Relaxed structures from a DFT study of W substituting for Ir at the coincidence interface of IrAl(110) with O-terminated α-quartz SiO2(0001)

They can include metastable forms and reference structures, such as a clean host or a free molecule. Learned potentials proposed many of the starting structures, and made any amorphous part.

A periodic cell (Al63Ir62O72Si30W), relaxed in r2SCAN with the first 38 atoms held:
228
Lattice="0 8.4671 0 -14.9678 0 0 -0.5509 -0.9643 24.3807" pbc="T T T"
Al -13.237 5.798 0.03
Ir -11.654 3.869 0.143
Al -4.306 5.952 0.079
Ir -8.662 8.091 0.149
Ir -5.742 3.913 0.219
Ir -14.893 3.962 0.206
Ir -8.649 4.043 0.19
Ir -2.746 4.045 0.237
Ir -14.695 8.234 0.212
Ir -11.917 8.236 0.198
Ir -2.844 8.154 0.217
Ir -5.69 8.269 0.213
Si -12.215 1.579 21.498
Si -9.733 5.807 21.552
Si -14.733 5.739 21.717
Si -7.29 1.727 21.75
Si -2.18 1.705 21.793
Si -4.706 5.992 21.775
O -13.592 0.952 21.983
O -0.994 4.904 22.312
O -10.976 5.304 22.412
O -5.91 1.82 22.624
O -8.476 5.984 22.592
O -3.346 6.146 22.655
O -8.473 1.477 22.832
O -11.264 1.665 22.831
O -3.3 1.253 22.92
O -0.937 1.65 22.893
O -5.817 5.534 22.92
O -13.713 5.913 22.992
Al -14.182 0.908 23.604
Al -2.096 5.154 23.636
Al -4.886 0.878 23.799
Al -7.585 5.045 23.811
Al -10.874 5.057 24.145
Al -10.785 0.637 24.218
Al -1.925 0.715 24.338
Al -7.863 0.76 24.372
Ir -8.776 1.668 2.149
Al -13.236 3.769 2.092
Al -10.239 3.796 2.135
Al -10.267 8.019 2.071
Al -1.267 8.024 2.142
Ir -14.766 1.72 2.199
Ir -11.743 1.678 2.182
Ir -5.779 1.693 2.209
Ir -2.784 1.682 2.186
Al -7.263 3.806 2.172
Al -4.268 3.785 2.193
Al -1.297 3.819 2.226
Ir -14.743 5.91 2.188
Ir -11.762 5.906 2.156
Ir -8.779 5.92 2.179
Ir -5.782 5.917 2.194
Ir -2.767 5.941 2.234
Al -13.276 8.047 2.209
Al -7.258 8.013 2.163
Al -4.28 8.046 2.218
Al -13.251 1.701 4.248
Al -10.283 1.69 4.231
Al -7.27 1.687 4.245
Al -1.287 1.698 4.248
Al -13.267 5.921 4.244
Al -10.257 5.921 4.233
Al -7.286 5.925 4.249
Al -4.278 1.693 4.264
Ir -14.746 3.804 4.313
Ir -11.765 3.812 4.279
Ir -8.77 3.786 4.277
Ir -5.778 3.806 4.301
Ir -2.784 3.809 4.308
Al -4.278 5.929 4.26
Al -1.269 5.933 4.276
Ir -11.761 8.023 4.273
Ir -8.776 8.045 4.266
Ir -5.78 8.032 4.299
Ir -2.775 8.042 4.306
Ir -14.76 8.052 4.298
Ir -8.774 1.692 6.35
Ir -8.765 5.909 6.348
Ir -14.761 1.679 6.394
Ir -11.765 1.686 6.364
Ir -5.772 1.672 6.367
Ir -2.782 1.695 6.362
Al -13.274 3.815 6.427
Al -10.273 3.806 6.402
Al -7.252 3.804 6.415
Al -4.294 3.807 6.415
Al -1.269 3.812 6.426
Ir -14.759 5.945 6.393
Ir -11.764 5.928 6.365
Ir -5.777 5.927 6.369
Ir -2.777 5.917 6.373
Al -13.26 8.043 6.414
Al -10.259 8.04 6.352
Al -7.277 8.035 6.407
Al -4.261 8.038 6.425
Al -1.313 8.045 6.416
Ir -8.764 3.814 8.447
Ir -2.797 3.828 8.435
Ir -8.801 8.042 8.413
Al -10.275 1.7 8.497
Al -7.275 1.704 8.474
Al -4.252 1.68 8.522
Al -1.324 1.709 8.522
Al -13.264 1.768 8.514
Ir -14.787 3.845 8.515
Ir -11.75 3.82 8.469
Ir -5.745 3.806 8.47
Al -13.293 5.889 8.54
Al -10.245 5.931 8.468
Al -7.253 5.91 8.525
Al -4.267 5.95 8.514
Ir -14.745 8.046 8.509
Ir -5.791 8.033 8.461
Ir -11.763 8.056 8.473
Ir -2.768 8.052 8.469
Al -1.298 5.942 8.577
Ir -14.815 1.651 10.533
Ir -8.812 1.67 10.504
Ir -5.763 1.661 10.484
Ir -11.746 5.919 10.505
Ir -8.739 5.938 10.534
W -13.245 -0.357 10.607
Al -7.307 -0.385 10.601
Ir -2.822 1.504 10.638
Ir -11.724 1.692 10.586
Al -10.231 3.863 10.646
Ir -5.763 5.873 10.558
Ir -2.794 6.123 10.603
Ir -14.759 5.979 10.691
Ir -4.107 3.82 10.922
Ir -1.453 3.785 10.912
Al -13.334 3.702 11.133
Al -7.23 3.621 11.156
Al -10.25 7.877 11.223
Al -4.502 7.919 11.327
Al -1.183 -0.39 11.435
Al -7.261 5.885 12.543
Al -10.068 1.684 12.6
Al -4.571 1.811 12.607
Al -12.829 5.889 12.648
Al -2.065 5.187 12.844
Al -1.066 2.218 12.897
O -13.099 4.143 13.013
O -7.512 4.148 13.015
O -10.342 -0.055 13.053
O -4.834 0.007 13.104
O -1.143 0.298 13.177
O -2.217 3.676 13.841
O -9.502 2.59 13.934
O -6.847 6.862 13.865
O -2.052 6.482 14.01
O -12.188 6.726 13.996
O -14.775 2.429 14.081
O -4.495 2.452 14.189
Si -8.416 3.69 14.337
Si -5.81 -0.498 14.357
Si -13.755 3.583 14.441
Si -11.15 7.87 14.4
Si -1.384 7.84 14.538
O -6.657 0.756 14.913
Si -3.486 3.472 14.871
O -9.164 5.018 14.874
O -11.93 0.673 15.006
O -14.481 4.903 15.041
O -4.248 4.859 15.183
O -2.262 0.389 15.442
O -15.052 7.42 15.439
O -12.604 3.121 15.485
O -7.388 3.197 15.481
O -10.025 7.399 15.459
O -4.887 7.393 15.548
Si -6.905 1.794 16.121
Si -9.469 6.027 16.103
Si -12.062 1.764 16.191
O -2.812 2.897 16.215
Si -14.56 6.052 16.177
Si -4.477 6.022 16.281
Si -2.214 1.462 16.647
O -10.619 1.998 16.871
O -13.114 6.277 16.851
O -8.115 6.302 16.934
O -5.548 2.014 16.974
O -8.071 1.242 17.092
O -10.603 5.429 17.087
O -3.109 6.286 17.076
O -0.716 1.694 17.155
O -13.098 1.247 17.324
O -5.611 5.587 17.345
O -0.623 5.563 17.335
O -3.198 0.949 17.816
Si -9.472 1.433 17.864
Si -11.987 5.72 17.871
Si -7.065 5.729 18.017
Si -2.012 5.776 18.13
Si -14.461 1.434 18.166
Si -4.667 1.489 18.221
O -9.873 -0.005 18.475
O -12.438 4.322 18.535
O -7.515 4.275 18.55
O -5.411 0.232 18.872
O -2.515 4.423 18.868
O -14.793 0.101 19.018
O -11.802 6.818 19.037
O -9.309 2.469 19.093
O -14.355 2.682 19.183
O -4.499 2.691 19.287
O -7.019 6.709 19.311
O -1.856 6.905 19.264
Si -10.809 -0.551 19.678
Si -8.437 3.658 19.726
Si -13.305 3.763 19.777
Si -6.232 -0.541 20.002
Si -0.917 -0.51 20.035
Si -3.518 3.776 19.952
O -11.609 0.688 20.3
O -9.394 4.779 20.347
O -14.104 4.99 20.442
O -4.478 4.885 20.636
O -7.243 0.47 20.733
O -1.898 0.626 20.651
O -12.374 3.071 20.889
O -7.488 3.09 20.914
O -9.947 7.251 20.859
O -2.626 3.072 21.11
O -5.175 7.374 21.11
O -15.157 7.22 21.256

A periodic cell (Al63Ir62O72Si30W), relaxed in r2SCAN with the first 38 atoms held:
228
Lattice="0 8.4671 0 -14.9678 0 0 -0.5509 -0.9643 24.3807" pbc="T T T"
Al -13.237 5.798 0.03
Ir -11.654 3.869 0.143
Al -4.306 5.952 0.079
Ir -8.662 8.091 0.149
Ir -5.742 3.913 0.219
Ir -14.893 3.962 0.206
Ir -8.649 4.043 0.19
Ir -2.746 4.045 0.237
Ir -14.695 8.234 0.212
Ir -11.917 8.236 0.198
Ir -2.844 8.154 0.217
Ir -5.69 8.269 0.213
Si -12.215 1.579 21.498
Si -9.733 5.807 21.552
Si -14.733 5.739 21.717
Si -7.29 1.727 21.75
Si -2.18 1.705 21.793
Si -4.706 5.992 21.775
O -13.592 0.952 21.983
O -0.994 4.904 22.312
O -10.976 5.304 22.412
O -5.91 1.82 22.624
O -8.476 5.984 22.592
O -3.346 6.146 22.655
O -8.473 1.477 22.832
O -11.264 1.665 22.831
O -3.3 1.253 22.92
O -0.937 1.65 22.893
O -5.817 5.534 22.92
O -13.713 5.913 22.992
Al -14.182 0.908 23.604
Al -2.096 5.154 23.636
Al -4.886 0.878 23.799
Al -7.585 5.045 23.811
Al -10.874 5.057 24.145
Al -10.785 0.637 24.218
Al -1.925 0.715 24.338
Al -7.863 0.76 24.372
Al -13.232 3.763 2.086
Al -10.236 3.789 2.132
Al -10.263 8.013 2.074
Al -1.265 8.019 2.146
Ir -14.763 1.712 2.198
Ir -11.738 1.67 2.182
Ir -8.771 1.661 2.151
Ir -5.773 1.687 2.214
Ir -2.78 1.678 2.192
Al -7.258 3.8 2.172
Al -4.265 3.779 2.191
Al -1.295 3.813 2.225
Ir -14.74 5.906 2.186
Ir -11.757 5.901 2.154
Ir -8.775 5.915 2.181
Ir -5.775 5.914 2.199
Ir -2.764 5.937 2.24
Al -13.273 8.04 2.213
Al -7.256 8.007 2.167
Al -4.274 8.041 2.224
Al -13.245 1.686 4.247
Al -10.273 1.676 4.232
Al -7.265 1.676 4.25
Al -13.258 5.916 4.237
Al -10.253 5.914 4.235
Al -7.279 5.918 4.248
Al -4.267 1.682 4.276
Al -1.279 1.687 4.253
Ir -14.732 3.794 4.296
Ir -11.756 3.8 4.271
Ir -8.764 3.777 4.273
Ir -5.768 3.798 4.3
Ir -2.779 3.801 4.31
Al -4.271 5.924 4.267
Al -1.262 5.928 4.277
Ir -14.755 8.042 4.303
Ir -11.752 8.013 4.277
Ir -8.772 8.034 4.276
Ir -5.773 8.025 4.309
Ir -2.763 8.035 4.324
Ir -8.757 5.903 6.347
Ir -14.747 1.668 6.385
Ir -11.751 1.67 6.353
Ir -8.769 1.672 6.356
Ir -5.764 1.674 6.379
Ir -2.764 1.694 6.389
Al -13.26 3.797 6.417
Al -10.259 3.789 6.397
Al -7.259 3.79 6.386
Al -4.284 3.797 6.417
Al -1.233 3.799 6.384
Ir -14.743 5.926 6.377
Ir -11.758 5.907 6.358
Ir -5.772 5.904 6.381
Ir -2.765 5.904 6.386
Al -13.249 8.027 6.432
Al -10.273 8.025 6.393
Al -7.27 8.026 6.412
Al -4.255 8.032 6.429
Al -1.28 8.037 6.464
Ir -11.734 3.791 8.435
Ir -8.73 3.793 8.435
Al -10.234 5.914 8.45
Ir -8.774 8.033 8.433
Al -4.25 1.645 8.545
Al -13.225 1.712 8.485
Al -10.282 1.673 8.517
Al -7.259 1.684 8.486
Ir -14.791 3.811 8.473
Ir -5.735 3.788 8.499
Ir -2.77 3.821 8.464
Al -13.292 5.888 8.54
Al -7.264 5.901 8.527
Al -4.276 5.96 8.518
Ir -14.715 8.034 8.52
Ir -11.755 8.021 8.488
Ir -5.788 8.022 8.473
Ir -2.791 8.045 8.497
Al -1.293 1.666 8.562
Al -1.255 5.958 8.551
Ir -14.71 1.709 10.493
Ir -8.789 1.67 10.508
Ir -5.751 1.655 10.54
Ir -11.722 5.81 10.452
Ir -8.761 5.933 10.535
Al -7.327 -0.402 10.631
Ir -11.741 1.733 10.579
Al -10.215 3.82 10.636
Ir -5.789 5.819 10.573
Ir -14.778 5.866 10.637
Ir -2.775 6.119 10.587
Ir -2.842 1.436 10.726
W -4.065 3.8 10.654
Ir -13.197 -0.43 10.846
Ir -1.438 3.764 10.88
Al -7.247 3.601 11.207
Al -13.28 3.721 11.208
Al -10.407 7.885 11.163
Al -4.508 7.844 11.345
Al -0.916 -0.419 11.366
Al -10.006 1.657 12.597
Al -7.25 5.877 12.565
Al -12.911 6.057 12.579
Al -4.558 1.631 12.679
Al -0.849 2.062 12.735
Al -1.969 5.314 12.828
O -10.374 -0.056 13.025
O -7.549 4.152 13.035
O -13.122 4.265 13.023
O -0.91 0.239 13.135
O -4.832 -0.101 13.172
O -2.336 3.916 13.804
O -9.521 2.582 13.947
O -6.899 6.84 13.921
O -2.039 6.585 14.009
O -12.2 6.73 13.995
O -14.808 2.527 14.06
O -4.529 2.548 14.103
Si -5.861 -0.526 14.415
Si -13.771 3.668 14.437
Si -8.453 3.697 14.358
Si -11.173 7.882 14.389
Si -1.318 -0.564 14.53
Si -3.544 3.591 14.813
O -6.676 0.784 14.889
O -9.208 5.02 14.887
O -11.941 0.697 14.992
O -14.512 4.958 15.073
O -4.406 4.902 15.205
O -2.218 0.529 15.315
O -10.039 7.417 15.448
O -12.626 3.153 15.466
O -7.423 3.211 15.501
O -15.061 7.475 15.522
O -4.968 7.433 15.655
Si -6.942 1.8 16.119
O -2.862 2.978 16.146
Si -9.485 6.049 16.106
Si -12.095 1.789 16.172
Si -14.569 6.089 16.224
Si -4.524 6.041 16.334
Si -2.234 1.557 16.567
O -10.661 2.013 16.881
O -13.114 6.3 16.878
O -8.114 6.308 16.924
O -5.594 2.016 16.981
O -8.115 1.228 17.069
O -0.755 1.789 17.137
O -10.603 5.46 17.112
O -3.108 6.273 17.053
O -13.149 1.268 17.288
O -5.609 5.607 17.445
O -0.618 5.585 17.387
O -3.217 0.974 17.71
Si -9.508 1.43 17.857
Si -11.993 5.724 17.892
Si -7.095 5.742 18.041
Si -14.507 1.459 18.138
Si -2.033 5.777 18.138
Si -4.673 1.48 18.193
O -9.906 -0.012 18.462
O -12.45 4.315 18.53
O -7.549 4.283 18.554
O -5.387 0.207 18.856
O -2.536 4.418 18.862
O -14.86 0.109 18.96
O -9.319 2.454 19.093
O -11.815 6.801 19.08
O -14.364 2.672 19.194
O -4.491 2.663 19.282
O -7.069 6.729 19.33
O -1.911 6.904 19.281
Si -10.815 -0.557 19.686
Si -8.457 3.649 19.729
Si -13.31 3.754 19.776
Si -6.23 -0.539 19.993
Si -0.94 -0.514 20.017
Si -3.529 3.765 19.951
O -11.608 0.685 20.305
O -9.415 4.769 20.352
O -14.104 4.979 20.45
O -4.488 4.87 20.645
O -7.228 0.486 20.72
O -1.907 0.623 20.654
O -12.371 3.068 20.886
O -7.502 3.091 20.918
O -9.935 7.254 20.86
O -2.628 3.071 21.11
O -5.177 7.369 21.102
O -15.15 7.215 21.223

A periodic cell (Al63Ir62O72Si30W), relaxed in r2SCAN with the first 38 atoms held:
228
Lattice="0 8.4671 0 -14.9678 0 0 -0.5509 -0.9643 24.3807" pbc="T T T"
Al -13.237 5.798 0.03
Ir -11.654 3.869 0.143
Al -4.306 5.952 0.079
Ir -8.662 8.091 0.149
Ir -5.742 3.913 0.219
Ir -14.893 3.962 0.206
Ir -8.649 4.043 0.19
Ir -2.746 4.045 0.237
Ir -14.695 8.234 0.212
Ir -11.917 8.236 0.198
Ir -2.844 8.154 0.217
Ir -5.69 8.269 0.213
Si -12.215 1.579 21.498
Si -9.733 5.807 21.552
Si -14.733 5.739 21.717
Si -7.29 1.727 21.75
Si -2.18 1.705 21.793
Si -4.706 5.992 21.775
O -13.592 0.952 21.983
O -0.994 4.904 22.312
O -10.976 5.304 22.412
O -5.91 1.82 22.624
O -8.476 5.984 22.592
O -3.346 6.146 22.655
O -8.473 1.477 22.832
O -11.264 1.665 22.831
O -3.3 1.253 22.92
O -0.937 1.65 22.893
O -5.817 5.534 22.92
O -13.713 5.913 22.992
Al -14.182 0.908 23.604
Al -2.096 5.154 23.636
Al -4.886 0.878 23.799
Al -7.585 5.045 23.811
Al -10.874 5.057 24.145
Al -10.785 0.637 24.218
Al -1.925 0.715 24.338
Al -7.863 0.76 24.372
Al -13.234 3.764 2.09
Al -10.235 3.791 2.137
Ir -11.758 5.901 2.149
Al -10.262 8.016 2.071
Al -1.268 8.021 2.142
Ir -14.764 1.714 2.197
Ir -11.738 1.672 2.182
Ir -8.772 1.664 2.152
Ir -5.776 1.688 2.212
Ir -2.781 1.678 2.188
Al -7.261 3.8 2.174
Al -4.267 3.778 2.193
Al -1.296 3.813 2.225
Ir -14.745 5.907 2.18
Ir -8.774 5.917 2.177
Ir -5.777 5.913 2.193
Ir -2.768 5.937 2.233
Al -13.274 8.043 2.209
Al -7.255 8.01 2.164
Al -4.275 8.042 2.222
Al -13.245 1.693 4.249
Al -10.274 1.684 4.234
Al -13.268 5.915 4.222
Al -10.251 5.915 4.223
Al -7.271 5.918 4.235
Al -7.268 1.681 4.254
Al -4.27 1.684 4.268
Al -1.282 1.69 4.251
Ir -14.743 3.794 4.302
Ir -11.76 3.802 4.273
Ir -8.762 3.777 4.282
Ir -5.772 3.796 4.303
Ir -2.783 3.801 4.307
Al -4.276 5.923 4.264
Al -1.272 5.927 4.267
Ir -14.761 8.047 4.294
Ir -11.754 8.017 4.266
Ir -8.767 8.04 4.271
Ir -5.774 8.026 4.302
Ir -2.766 8.035 4.315
Ir -11.768 5.915 6.318
Ir -8.736 5.903 6.325
Ir -14.749 1.677 6.388
Ir -11.751 1.684 6.368
Ir -8.77 1.683 6.371
Ir -5.759 1.662 6.373
Ir -2.772 1.681 6.37
Al -13.263 3.8 6.425
Al -10.275 3.793 6.41
Al -7.245 3.791 6.42
Al -4.285 3.799 6.419
Al -1.267 3.799 6.416
Ir -14.761 5.927 6.359
Ir -5.776 5.915 6.372
Ir -2.772 5.91 6.37
Al -13.271 8.038 6.403
Al -10.254 8.042 6.361
Al -7.266 8.031 6.41
Al -4.253 8.024 6.427
Al -1.285 8.038 6.46
Al -10.192 5.96 8.316
Ir -2.785 3.825 8.434
Ir -11.757 8 8.397
Ir -8.762 8.055 8.438
Al -13.215 1.731 8.503
Al -7.247 1.705 8.476
Al -4.228 1.682 8.531
Al -1.308 1.684 8.537
Ir -14.798 3.814 8.483
Ir -8.761 3.801 8.461
Ir -5.743 3.798 8.477
Ir -11.767 3.937 8.489
Al -13.387 5.917 8.497
Al -4.275 5.929 8.503
Al -1.283 5.949 8.549
Ir -14.726 8.042 8.514
Ir -5.783 8.014 8.467
Ir -2.788 8.033 8.488
Al -10.313 1.704 8.552
Al -7.279 5.894 8.568
Ir -14.746 1.644 10.499
Ir -5.715 1.598 10.492
W -11.599 5.834 10.453
Ir -8.718 1.649 10.556
Ir -11.837 1.86 10.573
Ir -5.78 5.842 10.565
Ir -8.996 6.012 10.564
Ir -2.801 6.067 10.573
Al -7.285 8.019 10.592
Ir -2.79 1.422 10.664
Al -10.044 3.685 10.749
Ir -14.786 5.846 10.665
Ir -12.943 7.915 10.761
Ir -1.453 3.73 10.922
Ir -4.095 3.753 10.906
Al -10.36 -0.31 11.19
Al -7.041 3.598 11.228
Al -13.519 3.676 11.312
Al -0.935 8.006 11.347
Al -4.479 7.867 11.367
Al -7.337 5.932 12.507
Al -4.479 1.786 12.628
Al -13.11 6.027 12.641
Al -9.368 1.499 12.812
Al -0.857 2.024 12.764
Al -2.086 5.245 12.838
O -7.454 4.199 13.048
O -10.317 0.025 13.091
O -4.828 0.001 13.127
O -0.959 0.196 13.124
O -13.197 4.225 13.09
O -6.933 6.958 13.811
O -2.3 3.856 13.874
O -12.201 6.743 13.926
O -2.116 6.552 13.996
O -14.819 2.44 14.111
O -9.259 2.544 14.128
O -4.5 2.481 14.184
Si -5.858 -0.459 14.354
Si -8.267 3.763 14.431
Si -11.194 7.892 14.384
Si -13.816 3.605 14.505
Si -1.368 7.858 14.518
O -6.687 0.829 14.884
Si -3.528 3.548 14.869
O -9.112 5.046 14.908
O -11.988 0.662 15.03
O -14.558 4.895 15.134
O -4.385 4.873 15.23
O -2.226 0.496 15.336
O -10.064 7.405 15.44
O -12.651 3.122 15.522
O -15.088 7.419 15.479
O -7.217 3.32 15.57
O -4.981 7.418 15.572
Si -6.87 1.842 16.139
Si -9.485 6.06 16.117
Si -12.099 1.758 16.209
O -2.847 2.949 16.211
Si -14.6 6.066 16.242
Si -4.534 6.055 16.307
Si -2.208 1.523 16.591
O -10.65 1.995 16.877
O -13.135 6.291 16.873
O -5.517 1.961 16.998
O -8.144 6.35 16.969
O -8.086 1.309 17.061
O -0.713 1.756 17.121
O -10.623 5.436 17.077
O -3.131 6.308 17.054
O -13.118 1.234 17.354
O -0.645 5.606 17.42
O -5.629 5.65 17.42
O -3.156 0.938 17.765
Si -9.484 1.45 17.855
Si -11.999 5.723 17.878
Si -7.1 5.759 18.052
Si -2.072 5.792 18.147
Si -14.497 1.44 18.162
Si -4.62 1.439 18.227
O -9.862 0.004 18.47
O -12.453 4.321 18.534
O -7.538 4.291 18.555
O -5.357 0.169 18.868
O -2.573 4.424 18.854
O -14.874 0.094 18.976
O -11.791 6.819 19.041
O -9.321 2.473 19.093
O -14.37 2.669 19.203
O -4.479 2.628 19.315
O -1.946 6.901 19.308
O -7.063 6.72 19.358
Si -10.797 -0.546 19.676
Si -8.449 3.659 19.731
Si -13.314 3.755 19.779
Si -6.223 -0.543 20.007
Si -0.96 -0.522 20.029
Si -3.534 3.759 19.962
O -11.603 0.688 20.302
O -9.411 4.776 20.348
O -14.104 4.984 20.447
O -4.499 4.865 20.648
O -7.222 0.495 20.711
O -1.92 0.623 20.656
O -12.373 3.069 20.886
O -7.5 3.095 20.921
O -9.938 7.253 20.858
O -2.615 3.079 21.114
O -5.175 7.377 21.123
O -15.161 7.214 21.232

A periodic cell (Al63Ir62O72Si30W), relaxed in r2SCAN with the first 38 atoms held:
228
Lattice="0 8.4671 0 -14.9678 0 0 -0.5509 -0.9643 24.3807" pbc="T T T"
Al -13.237 5.798 0.03
Ir -11.654 3.869 0.143
Al -4.306 5.952 0.079
Ir -8.662 8.091 0.149
Ir -5.742 3.913 0.219
Ir -14.893 3.962 0.206
Ir -8.649 4.043 0.19
Ir -2.746 4.045 0.237
Ir -14.695 8.234 0.212
Ir -11.917 8.236 0.198
Ir -2.844 8.154 0.217
Ir -5.69 8.269 0.213
Si -12.215 1.579 21.498
Si -9.733 5.807 21.552
Si -14.733 5.739 21.717
Si -7.29 1.727 21.75
Si -2.18 1.705 21.793
Si -4.706 5.992 21.775
O -13.592 0.952 21.983
O -0.994 4.904 22.312
O -10.976 5.304 22.412
O -5.91 1.82 22.624
O -8.476 5.984 22.592
O -3.346 6.146 22.655
O -8.473 1.477 22.832
O -11.264 1.665 22.831
O -3.3 1.253 22.92
O -0.937 1.65 22.893
O -5.817 5.534 22.92
O -13.713 5.913 22.992
Al -14.182 0.908 23.604
Al -2.096 5.154 23.636
Al -4.886 0.878 23.799
Al -7.585 5.045 23.811
Al -10.874 5.057 24.145
Al -10.785 0.637 24.218
Al -1.925 0.715 24.338
Al -7.863 0.76 24.372
Al -13.243 3.763 2.087
Al -10.242 3.79 2.133
Al -10.271 8.015 2.075
Al -1.273 8.02 2.145
Ir -14.774 1.711 2.196
Ir -11.748 1.67 2.181
Ir -8.783 1.662 2.151
Ir -5.788 1.687 2.212
Ir -2.79 1.677 2.187
Al -7.27 3.801 2.171
Al -4.274 3.779 2.191
Al -1.304 3.813 2.222
Ir -14.751 5.908 2.182
Ir -11.767 5.901 2.154
Ir -8.787 5.916 2.181
Ir -5.79 5.913 2.194
Ir -2.775 5.937 2.237
Al -13.281 8.041 2.212
Al -7.267 8.008 2.168
Al -4.284 8.042 2.222
Al -13.262 1.689 4.245
Al -10.292 1.679 4.235
Al -13.277 5.914 4.232
Al -10.267 5.916 4.237
Al -7.288 1.677 4.253
Al -4.288 1.684 4.266
Al -1.297 1.687 4.251
Ir -14.757 3.793 4.293
Ir -11.771 3.802 4.265
Ir -8.783 3.779 4.279
Ir -5.796 3.799 4.295
Ir -2.796 3.8 4.303
Al -7.303 5.921 4.251
Al -4.292 5.924 4.26
Al -1.28 5.926 4.274
Ir -14.77 8.041 4.303
Ir -11.771 8.014 4.279
Ir -8.794 8.037 4.279
Ir -5.793 8.026 4.301
Ir -2.781 8.035 4.319
Ir -14.771 1.687 6.379
Ir -11.779 1.677 6.356
Ir -8.798 1.679 6.363
Ir -5.79 1.663 6.367
Ir -2.8 1.694 6.379
Al -13.273 3.794 6.395
Al -10.289 3.793 6.407
Al -7.28 3.795 6.41
Al -4.324 3.8 6.385
Al -1.287 3.798 6.412
Ir -14.764 5.905 6.376
Ir -11.784 5.907 6.355
Ir -8.788 5.905 6.356
Ir -5.802 5.92 6.366
Ir -2.795 5.899 6.373
Al -13.275 8.033 6.428
Al -10.301 8.03 6.402
Al -7.302 8.029 6.415
Al -4.284 8.028 6.422
Al -1.289 8.033 6.446
Ir -11.79 3.795 8.447
Ir -8.786 3.805 8.447
Ir -5.759 3.805 8.448
Ir -8.808 8.041 8.439
Al -1.328 1.647 8.515
Al -13.252 1.698 8.512
Al -10.329 1.677 8.542
Al -7.285 1.703 8.472
Al -4.287 1.668 8.535
Ir -14.822 3.802 8.502
Ir -2.81 3.84 8.484
Al -13.308 5.913 8.508
Al -10.282 5.925 8.471
Al -7.292 5.898 8.537
Al -4.319 5.947 8.505
Al -1.279 5.973 8.535
Ir -11.783 8.038 8.477
Ir -5.819 8.022 8.469
Ir -2.8 8.026 8.457
Ir -14.738 8.056 8.499
Ir -5.796 1.643 10.499
Ir -8.804 1.69 10.501
Ir -14.771 1.781 10.506
Ir -11.803 5.833 10.464
Ir -8.798 5.948 10.542
Al -7.358 -0.396 10.626
Ir -2.855 1.407 10.609
Ir -11.797 1.738 10.622
Al -10.271 3.833 10.639
Ir -14.773 5.795 10.568
Ir -5.813 5.857 10.565
Ir -2.817 6.156 10.581
W -1.493 3.748 10.67
Ir -4.126 3.78 10.872
Ir -13.299 8.009 11.061
Al -7.242 3.62 11.191
Al -10.473 7.893 11.169
Al -1.057 -0.442 11.291
Al -13.311 3.761 11.262
Al -4.572 7.906 11.33
Al -10.005 1.66 12.595
Al -4.457 1.788 12.609
Al -7.285 5.898 12.56
Al -12.845 6.115 12.672
Al -14.267 1.004 12.811
Al -2.65 5.555 12.88
O -10.331 -0.063 13.035
O -7.529 4.163 13.035
O -4.854 0.011 13.104
O -13.151 4.329 13.079
O -0.728 -0.065 13.156
O -2.327 4.065 13.667
O -9.495 2.584 13.941
O -6.866 6.891 13.873
O -14.28 2.176 14.064
O -12.062 6.671 14.103
O -2.468 6.763 14.08
O -4.373 2.463 14.17
Si -5.827 -0.47 14.37
Si -8.429 3.698 14.359
Si -11.071 7.876 14.428
Si -13.606 3.56 14.485
Si -1.391 7.826 14.553
Si -3.419 3.595 14.764
O -6.653 0.808 14.898
O -9.175 5.032 14.879
O -11.875 0.682 15.021
O -14.558 4.628 15.229
O -4.349 4.878 15.163
O -2.068 0.589 15.33
O -12.382 3.202 15.499
O -7.413 3.215 15.518
O -15.167 7.183 15.46
O -9.913 7.46 15.476
O -4.933 7.43 15.589
Si -6.882 1.818 16.134
O -2.642 3.077 16.083
Si -9.436 6.052 16.111
Si -11.966 1.796 16.201
Si -14.61 5.878 16.253
Si -4.481 6.042 16.275
Si -2.107 1.635 16.552
O -10.525 1.976 16.889
O -13.15 6.199 16.857
O -8.072 6.276 16.937
O -5.514 2.048 16.961
O -3.075 6.277 17.024
O -7.993 1.222 17.144
O -0.632 1.825 17.14
O -10.591 5.485 17.085
O -13.044 1.3 17.312
O -5.563 5.601 17.393
O -0.622 5.477 17.473
O -3.127 1.089 17.686
Si -9.402 1.414 17.902
Si -11.981 5.723 17.871
Si -7.028 5.736 18.038
Si -14.413 1.466 18.157
Si -4.608 1.499 18.177
Si -2.049 5.771 18.153
O -9.826 -0.016 18.51
O -12.377 4.325 18.573
O -7.473 4.287 18.59
O -5.291 0.198 18.828
O -2.587 4.436 18.886
O -14.814 0.115 18.961
O -11.817 6.854 19.012
O -9.261 2.463 19.122
O -14.292 2.667 19.226
O -4.499 2.647 19.312
O -6.997 6.748 19.306
O -1.904 6.936 19.257
Si -10.81 -0.545 19.68
Si -8.414 3.671 19.749
Si -13.262 3.771 19.803
Si -6.169 -0.513 19.968
Si -0.919 -0.5 20.003
Si -3.552 3.76 19.976
O -11.611 0.702 20.288
O -9.392 4.794 20.336
O -14.084 4.987 20.456
O -1.883 0.643 20.64
O -7.179 0.52 20.678
O -4.521 4.858 20.658
O -12.343 3.086 20.928
O -9.972 7.254 20.876
O -7.494 3.12 20.965
O -2.636 3.078 21.128
O -5.151 7.381 21.105
O -15.154 7.212 21.215
